Calculated properties

* (110)-oriented B$_{4}$CO$_{4}$ surface (I$\bar{4}$), 4.0 Å thick: LDA ionisation energy 7.77 eV
* (010)-oriented CuPbF$_{4}$ surface (C2/m), 11.5 Å thick: r2SCAN (remark: doubtful: the cells may differ in a second way, such as a distortion that only some of them made, so their differences needn't come from the stated change) ionisation energy 7.57 eV
* (11$\bar{2}$0)-oriented Al$_{2}$Ga$_{3}$P$_{3}$Sb$_{2}$ surface (R3m), 8.1 Å thick: r2SCAN+SOC ionisation energy 5.19 eV
* Mo5S7SeTe2 (Cm), sheet, 2 layers: rVV10 (remark: doubtful) ionisation energy 5.39 eV
* (100)-oriented MgCaGe surface (P4/nmm), 13.1 Å thick: r2SCAN ionisation energy 3.33 eV
* niobium oxide dibromide (C2), free-standing 2D crystal, 1-layer-thick film: r2SCAN+D3(BJ)-ATM ionisation energy 5.96 eV
* lead dioxide, (110) thin film, ~9 Å thick, outermost O replaced by S: optB88-vdW ionisation energy 6.78 eV
* CsKNaP (P-3m1), (10-10) surface, 4.5 Å film: HLE16 ionisation energy 1.67 eV
* Zr$_{2}$Hf$_{3}$Se$_{10}$, free-standing 2D crystal: PBEsol ionisation energy 5.47 eV
* Bi2S2Se (Immm), (010) surface, 11.1 Å film: TM ionisation energy 5.20 eV
* InAgP$_{2}$Se$_{6}$ (P$\bar{3}$1c), free-standing 2D crystal, 1-layer-thick film: LDA ionisation energy 5.51 eV
* (110)-oriented CuBO$_{2}$ surface (I$\bar{4}$2d), 6.1 Å thick: HSE06 ionisation energy 6.11 eV
* (100)-oriented AlGa$_{4}$N$_{3}$P$_{2}$ surface (C2), 7.7 Å thick: r2SCAN (remark: doubtful: the cells may differ in a second way, such as a distortion that only some of them made, so their differences needn't come from the stated change) ionisation energy 5.64 eV
* (100)-oriented Al$_{2}$CaSe$_{4}$ surface (I422), 14.9 Å thick: WC ionisation energy 6.14 eV
* Mg3Hg2Se5 (I-4m2), (100) surface, 6.4 Å film: r2SCAN ionisation energy 5.43 eV
* Cd3HgS3Se (Cm), (010) surface, 8.4 Å film: r2SCAN ionisation energy 6.17 eV